Computed values

formula; symmetry; case; theory; result
Sn4SiC3; Pmm2; at 0.5 GPa; LDA; calculated band gap 0.00 eV
Sc2Se3; R-3m, No. 166; -; r²SCAN+rVV10; formation energy -1.92 eV/atom